Cs2HfI6 (Fm-3m); r²SCAN+rVV10; Cs root mean square displacement (1D RMSD) at 0 K: 0.056 Å; Hf root mean square displacement (1D RMSD) at 0 K: 0.039 Å; I root mean square displacement (1D RMSD) at 0 K: 0.051 Å